DFT results

formula	case	functional	remark	thermodynamic energy threshold E_thr at 0 K [eV]
gas-phase dissociative electron attachment e⁻ + ZrF4(NMe3) → ZrF4⁻ + NMe3	-	ωB97M-V//ωB97X-D3(BJ)	not checked against measurements	0.62
gas-phase dissociative ionization e⁻ + Si(OH)(OMe)2 → Si(OH)(OMe) + OCH3⁺ (rearranged) + 2 e⁻	-	ωB97M-V//ωB97X-D3(BJ)	not checked against measurements	9.79
gas-phase EI fragmentation pathway RhOCl + e⁻ → RhCl + O⁺ + 2e⁻	-	PBE0-D3(BJ)//ωB97X-D3(BJ)	not checked against measurements	17.55
gas-phase dissociative electron attachment e⁻ + Ti(OtBu) → Ti⁻ + OtBu	-	B2GP-PLYP-D3(BJ)//ωB97X-D3(BJ)	not checked against measurements; a ground state's spin is unsure; spin-contaminated	4.09
gas-phase dissociative ionization e⁻ + iPrOH → iPr⁺ + OH + 2 e⁻	parent molecule: isopropanol	CCSD(T)//ωB97X-D3(BJ)	-	11.44
the gas-phase dissociative ionization e⁻ + CH2FCH=CH2 → C2H3 + CH2F⁺ + 2 e⁻	parent molecule: 3-fluoropropene	r²SCAN-D4//ωB97X-D3(BJ)	-	13.24
reaction Hf(NCO)₄(g) + e⁻ → Hf(NCO)₃⁺(g) + NCO⁻(g) + e⁻	-	PBE0-D3(BJ)//ωB97X-D3(BJ)	not checked against measurements	9.24
electron-induced dipolar dissociation of gaseous ZrH₂F into F⁻ and ZrH₂⁺	-	CCSD(T)//ωB97X-D3(BJ)	not checked against measurements	10.63
the gas-phase dissociative electron attachment e⁻ + RuClBr2 → RuBr2⁻ + Cl	-	PBE0-D3(BJ)//ωB97X-D3(BJ)	not checked against measurements	-0.06
O-atom loss on electron ionization of gaseous MoO₂S (products: MoOS⁺ + O + 2 e⁻)	-	CCSD(T)//ωB97X-D3(BJ)	not checked against measurements; some of this molecule's thresholds have a large triples correction; spin-contaminated	14.13
gas-phase dissociative ionization e⁻ + MoO(NMe2) → Mo(NMe2) + O⁺ + 2 e⁻	-	ωB97M-V//ωB97X-D3(BJ)	not checked against measurements	20.34
gas-phase dissociative ionization e⁻ + α-terpinene → C10H15 (SMILES C[C](C)C1=CC=C(C)CC1) + H⁺ + 2 e⁻	parent molecule: 1-isopropyl-4-methyl-1,3-cyclohexadiene	r²SCAN-D4//ωB97X-D3(BJ)	-	16.54